* Al$_4$PtOs$_3$ (P4/mmm, no. 123): r²SCAN V/N 13.6 A^3/atom
* ordered CdTe$_{0.2}$S$_{0.8}$ (R3m, no. 160): r2SCAN+rVV10 net magnetization 0.00 μ_B/atom